Si(100)-(2×1), with one H on each dimer atom, N atom (bonded to 2 H, and to Si of the surface) of intact adsorbed NH2, coverage 0.85 per nm² | r²SCAN+rVV10 (remark: at best metastable, as a reacted form is lower; a bond of the surface opens) | bond length N-H: 1.01 Å | bond length N-Si (to the surface): 1.73 Å | height above the adsorbate-free surface's top heavy atom: 1.0 Å
clean (001)-oriented monoclinic HfO2 surface, N atom (bonded to 3 H, and to Hf of the surface; donating an H bond to O) of intact adsorbed NH3, areal coverage of 0.95 per square nanometer | r²SCAN+rVV10 (remark: the surface is metastable, as it has a lower form) | bond length N-H: 1.02 Å | bond length N-Hf (to the surface): 2.35 Å | hydrogen-bond length from H to its acceptor (donated to O): 2.12 Å | height above the adsorbate-free surface's top heavy atom: 1.1 Å